First-principles data

DFT (PBEsol) gives TiFePdSi₂ (I4̄m2) a density of states within about 0.2 eV of the Fermi energy of 0.674 states/eV per atom.
LDA+SOC gives an isolated sheet of TiReS₂Se₂ a density of states within about 0.2 eV of the Fermi energy of 0.351 states/eV per atom.
PW91 predicts that YScAs₂ (P4/mmm) has a density of states within about 0.2 eV of the Fermi energy of 0.115 states/eV per atom.
DFT (PBE) gives an isolated sheet of WReS₄ (ε_biax = +0.5% in plane) a density of states within about 0.2 eV of the Fermi energy of 0.544 states/eV per atom, an E_strained − E_unstrained of 0.413 meV per atom and an average in-plane stress σ_2D (+ tensile, − compressive) of 0.487 N/m.
Experiment gives Fe (Im-3m) a shear modulus of 82 GPa (α, 293 K), a Young's modulus of 211 GPa (bcc) and a C11 of 231.4 GPa (α, single crystal). DFT (PBEsol) predicts that bcc Fe (Im-3m) has a density of states within about 0.2 eV of the Fermi energy of 0.914 states/eV per atom, an average electron speed at the Fermi level of 4.168 10⁵ m/s, a spin polarisation near the Fermi level of 47.23 %, a shear modulus (VRH average) of 100.3 GPa, an E_VRH of 261.9 GPa and a C11 of 326.0 GPa.
DFT-LDA predicts that In2AsSb (C222) (-1.5% uniaxial strain along [100]) has a density of states within about 0.2 eV of the Fermi energy of 0.390 states/eV per atom, an E_strained − E_unstrained of 1.136 meV per atom and a longitudinal stress in uniaxial tension (+) or compression (−) of -1.108 GPa.
DFT (PBE) gives WTiO₄ (I4̄m2) (under biaxial strain of +3% in the (001) plane, other dimensions fixed) a density of states within about 0.2 eV of the Fermi energy of 0.487 states/eV per atom, an E_strained − E_unstrained of 37.36 meV per atom and a direction-averaged in-plane stress σ_ip (positive for tension) of 16.10 GPa.
SCAN gives Fe₂Co (R32) (-1.5% (0001) biaxial strain) a density of states within about 0.2 eV of the Fermi energy of 1.305 states/eV per atom.
r2SCAN meta-GGA predicts that an isolated sheet of NbSnS₄ has a density of states within about 0.2 eV of the Fermi energy of 0.460 states/eV per atom.
DFT (PBE) predicts that TlInSSe (P4/mmm) (under biaxial strain of +3.6% in the (100) plane, other dimensions fixed) has a density of states within about 0.2 eV of the Fermi energy of 0.573 states/eV per atom, an average electron speed at the Fermi level of 6.469 10⁵ m/s, an E_strained − E_unstrained of 19.86 meV per atom and a direction-averaged in-plane stress σ_ip (positive for tension) of 3.191 GPa.
revPBE predicts that NbWMo₃ (Fmm2) (+2% (001) biaxial strain) has a density of states within about 0.2 eV of the Fermi energy of 0.533 states/eV per atom and a direction-averaged in-plane stress σ_ip (positive for tension) of 7.168 GPa.
PW91 gives Ag4Bi (Ccce) (at 0.5 GPa) a density of states within about 0.2 eV of the Fermi energy of 0.317 states/eV per atom.
DFT (PBE) predicts that B2 TiRh (Pm3̄m) has a density of states within about 0.2 eV of the Fermi energy of 1.382 states/eV per atom and an average electron speed at the Fermi level of 3.498 10⁵ m/s.
DFT-LDA predicts that Fe₄Co₃Pd (Im3̄m) has a density of states within about 0.2 eV of the Fermi energy of 1.111 states/eV per atom, a spin polarisation near the Fermi level of -72.54 % and a largest local magnetic moment (spin contribution) of 2.688 μ_B.
vdW-DF2 gives PtHg₂ (P4/mmm) (under uniaxial strain of +1.5% in the [110] direction) a density of states within about 0.2 eV of the Fermi energy of 0.307 states/eV per atom, an average electron speed at the Fermi level of 9.932 10⁵ m/s, an E_strained − E_unstrained of 0.613 meV per atom and a longitudinal stress in uniaxial tension (+) or compression (−) of 0.420 GPa.
revTPSS predicts that delafossite PdCoO₂ (remark: doubtful) has a density of states within about 0.2 eV of the Fermi energy of 0.130 states/eV per atom.